| formula | space group | case | theory | remark | κ_l,avg (300 K, phonon BTE, r2SCAN+U) [W m⁻¹ K⁻¹] | κ_lat along the lowest-conductivity axis (T = 300 K, BTE, r²SCAN+U) [W m⁻¹ K⁻¹] | κ_lat anisotropy ratio (max/min) at 300 K from BTE calculations using r2SCAN with a Hubbard U correction | orientationally averaged lattice contribution to the thermal conductivity for a crystallite size of 20 nm at 300 K (DFT+U, r2SCAN functional) [W m⁻¹ K⁻¹] |
|---|---|---|---|---|---|---|---|---|
| BeNiO2 | P3m1, No. 156 | temperature: 300, grain: 20 | Boltzmann equation in r²SCAN+U | without scattering by spins | 13.54 | 12.37 | 1.14 | 6.7 |